{"compound": "Pt6CuZn10", "space_group": "P-31m", "method": "DFT (r2SCAN)", "per-atom electron population of the occupied Pt(5d) states": 9.4, "mean energy of the filled platinum 5d states measured from the Fermi level [eV]": -3.41, "per-atom electron population of the occupied Cu(3d) states": 9.8, "mean energy of the filled copper 3d states measured from the Fermi level [eV]": -2.45, "per-atom electron population of the occupied Zn(3d) states": 10, "mean energy of the filled zinc 3d states measured from the Fermi level [eV]": -7.48}
{"compound": "Sc4Bi3Te", "space_group": "Cmmm", "method": "r²SCAN+rVV10", "per-atom electron population of the occupied Sc(3d) states": 1.8, "mean energy of the filled scandium 3d states measured from the Fermi level [eV]": -2.59, "per-atom electron population of the occupied Bi(6s) states": 1.7, "mean energy of the filled bismuth 6s states measured from the Fermi level [eV]": -11.45, "per-atom electron population of the occupied Bi(6p) states": 4.0, "mean energy of the filled bismuth 6p states measured from the Fermi level [eV]": -2.92}
{"compound": "NiPt3Cu4", "space_group": "Immm", "method": "DFT (r2SCAN)", "per-atom electron population of the occupied Ni(3d) states": 8.7, "mean energy of the filled nickel 3d states measured from the Fermi level [eV]": -2.10, "per-atom electron population of the occupied Pt(5d) states": 9.2, "mean energy of the filled platinum 5d states measured from the Fermi level [eV]": -3.33, "per-atom electron population of the occupied Cu(3d) states": 9.8, "mean energy of the filled copper 3d states measured from the Fermi level [eV]": -2.63}
{"compound": "CsLu3Cu2Te6", "space_group": "C2/m", "method": "r²SCAN+rVV10", "per-atom electron population of the occupied Cs(5p) states": 6.0, "band center ε_5p − E_VBM of occupied Cs states [eV]": -9.45, "per-atom electron population of the occupied Lu(5d) states": 2.0, "per-atom electron population of the occupied Lu(4f) states": 14, "band center ε_4f − E_VBM of occupied Lu states [eV]": -5.52, "per-atom electron population of the occupied Cu(3d) states": 9.8}
{"compound": "DyMn6Ge6", "space_group": "P6/mmm", "method": "DFT (r2SCAN)", "per-atom electron population of the occupied Dy(5d) states": 2.5, "mean energy of the filled dysprosium 5d states measured from the Fermi level [eV]": -3.15, "per-atom electron population of the occupied Mn(3d) states": 5.9, "mean energy of the filled manganese 3d states measured from the Fermi level [eV]": -2.08, "per-atom electron population of the occupied Ge(4s) states": 1.4, "mean energy of the filled germanium 4s states measured from the Fermi level [eV]": -8.96}
{"compound": "Zr2Ti2SbAs", "space_group": "I4mm", "method": "DFT (r2SCAN)", "per-atom electron population of the occupied Sb(5p) states": 3.7, "mean energy of the filled antimony 5p states measured from the Fermi level [eV]": -3.92, "per-atom electron population of the occupied As(4s) states": 1.5, "mean energy of the filled arsenic 4s states measured from the Fermi level [eV]": -12.04, "per-atom electron population of the occupied As(4p) states": 3.8, "mean energy of the filled arsenic 4p states measured from the Fermi level [eV]": -4.18}
{"compound": "KCdInBr6", "space_group": "P-31c", "method": "r²SCAN+rVV10", "per-atom electron population of the occupied K(3p) states": 6.0, "band center ε_3p − E_VBM of occupied K states [eV]": -11.71, "per-atom electron population of the occupied Cd(4d) states": 10, "band center ε_4d − E_VBM of occupied Cd states [eV]": -6.81, "per-atom electron population of the occupied In(5s) states": 0.9, "band center ε_5s − E_VBM of occupied In states [eV]": -5.44}
{"compound": "Ba2UOsO8", "space_group": "P-1", "method": "DFT (r2SCAN)", "per-atom electron population of the occupied Os(5d) states": 5.1, "band center ε_5d − E_VBM of occupied Os states [eV]": -5.29, "per-atom electron population of the occupied O(2p) states": 4.8, "band center ε_2p − E_VBM of occupied O states [eV]": -3.46}
{"compound": "Ba3Pt2", "space_group": "R-3m", "method": "r²SCAN+rVV10", "per-atom electron population of the occupied Ba(5p) states": 6.0, "mean energy of the filled barium 5p states measured from the Fermi level [eV]": -13.89, "per-atom electron population of the occupied Pt(5d) states": 9.5, "mean energy of the filled platinum 5d states measured from the Fermi level [eV]": -2.72}
{"compound": "TlNpWO6", "space_group": "Cm", "method": "r²SCAN+U", "per-atom electron population of the occupied Tl(6s) states": 1.9, "band center ε_6s − E_VBM of occupied Tl states [eV]": -3.79, "per-atom electron population of the occupied Tl(6p) states": 0.4, "band center ε_6p − E_VBM of occupied Tl states [eV]": -3.11, "per-atom electron population of the occupied Np(6d) states": 1.5, "band center ε_6d − E_VBM of occupied Np states [eV]": -4.18}
{"compound": "Y2ZrRh3", "space_group": "P-3m1", "method": "DFT (r2SCAN)", "per-atom electron population of the occupied Y(4d) states": 2.0, "mean energy of the filled yttrium 4d states measured from the Fermi level [eV]": -2.80, "per-atom electron population of the occupied Zr(4d) states": 2.8, "mean energy of the filled zirconium 4d states measured from the Fermi level [eV]": -2.79, "per-atom electron population of the occupied Rh(4d) states": 8.4, "mean energy of the filled rhodium 4d states measured from the Fermi level [eV]": -2.76}
{"compound": "Mg2VN3", "space_group": "C2/c", "method": "DFT (r2SCAN)", "per-atom electron population of the occupied V(3d) states": 3.1, "band center ε_3d − E_VBM of occupied V states [eV]": -3.88, "per-atom electron population of the occupied N(2p) states": 4.5, "band center ε_2p − E_VBM of occupied N states [eV]": -3.15}
{"compound": "CsYW2O8", "space_group": "P-3m1", "method": "DFT (r2SCAN)", "per-atom electron population of the occupied O(2p) states": 4.8, "band center ε_2p − E_VBM of occupied O states [eV]": -1.61}
{"compound": "Nb2OsPtSn2", "space_group": "I-42d", "method": "DFT (r2SCAN)", "per-atom electron population of the occupied Sn(5s) states": 1.3, "band center ε_5s − E_VBM of occupied Sn states [eV]": -7.88, "per-atom electron population of the occupied Sn(5p) states": 2.9, "band center ε_5p − E_VBM of occupied Sn states [eV]": -2.98}
{"compound": "Ba2CdPuO6", "space_group": "P21/c", "method": "r²SCAN+U", "per-atom electron population of the occupied Pu(5f) states": 4.7, "band center ε_5f − E_VBM of occupied Pu states [eV]": -2.06, "per-atom electron population of the occupied O(2p) states": 4.9, "band center ε_2p − E_VBM of occupied O states [eV]": -2.44}
{"compound": "CaAgAl", "space_group": "P-6m2", "method": "DFT (r2SCAN)", "per-atom electron population of the occupied Ag(4d) states": 9.8, "mean energy of the filled silver 4d states measured from the Fermi level [eV]": -5.08, "per-atom electron population of the occupied Al(3p) states": 2.9, "mean energy of the filled aluminum 3p states measured from the Fermi level [eV]": -1.66}
{"compound": "ZrTiCo4", "space_group": "F-43m", "method": "DFT (r2SCAN)", "per-atom electron population of the occupied Zr(4d) states": 3.3, "mean energy of the filled zirconium 4d states measured from the Fermi level [eV]": -2.76, "per-atom electron population of the occupied Ti(3d) states": 2.9, "mean energy of the filled titanium 3d states measured from the Fermi level [eV]": -2.14, "per-atom electron population of the occupied Co(3d) states": 7.8, "mean energy of the filled cobalt 3d states measured from the Fermi level [eV]": -2.68}
{"compound": "Cd3O2Cl2", "space_group": "P21/c", "method": "DFT (r2SCAN)", "per-atom electron population of the occupied Cd(4d) states": 9.9, "band center ε_4d − E_VBM of occupied Cd states [eV]": -6.58, "per-atom electron population of the occupied O(2p) states": 5.3, "band center ε_2p − E_VBM of occupied O states [eV]": -1.71, "per-atom electron population of the occupied Cl(3p) states": 5.7, "band center ε_3p − E_VBM of occupied Cl states [eV]": -2.30}
{"compound": "SrCu4P2", "space_group": "R-3m", "method": "DFT (r2SCAN)", "per-atom electron population of the occupied Cu(3d) states": 9.8, "mean energy of the filled copper 3d states measured from the Fermi level [eV]": -3.39, "per-atom electron population of the occupied P(3p) states": 4.5, "mean energy of the filled phosphorus 3p states measured from the Fermi level [eV]": -4.02}
{"compound": "VS (vanadium(II) sulfide)", "space_group": "P63/mmc", "method": "DFT (r2SCAN)", "per-atom electron population of the occupied V(3d) states": 3.8, "band center ε_3d − E_VBM of occupied V states [eV]": -1.59, "per-atom electron population of the occupied S(3p) states": 4.8, "band center ε_3p − E_VBM of occupied S states [eV]": -4.56}
{"compound": "Ba4Sm2Cu2O9", "space_group": "P-4n2", "method": "r²SCAN+U", "per-atom electron population of the occupied Ba(5p) states": 5.9, "band center ε_5p − E_VBM of occupied Ba states [eV]": -11.13, "per-atom electron population of the occupied Sm(5d) states": 1.3, "band center ε_5d − E_VBM of occupied Sm states [eV]": -2.57, "per-atom electron population of the occupied Cu(3d) states": 9.3, "band center ε_3d − E_VBM of occupied Cu states [eV]": -3.65}
{"compound": "Mg12InSn3", "space_group": "P4/mmm", "method": "DFT (r2SCAN)", "per-atom electron population of the occupied In(5s) states": 1.7, "mean energy of the filled indium 5s states measured from the Fermi level [eV]": -5.59, "per-atom electron population of the occupied In(5p) states": 3.6, "mean energy of the filled indium 5p states measured from the Fermi level [eV]": -2.44, "per-atom electron population of the occupied Sn(5s) states": 1.8, "mean energy of the filled tin 5s states measured from the Fermi level [eV]": -7.49}
{"compound": "Na2PdPtIn4", "space_group": "Amm2", "method": "DFT (r2SCAN)", "per-atom electron population of the occupied In(5p) states": 2.1, "mean energy of the filled indium 5p states measured from the Fermi level [eV]": -2.83}
{"compound": "C2H3N5O2", "space_group": "P21/c", "method": "r²SCAN+rVV10", "per-atom electron population of the occupied N(2p) states": 2.8, "band center ε_2p − E_VBM of occupied N states [eV]": -3.80}